First-principles data

formula	symmetry	method	average Zr-site bond length (6 nearest neighbors) [Å]
ZrPt2S3Se3	Cm	r²SCAN+D3(BJ)	2.636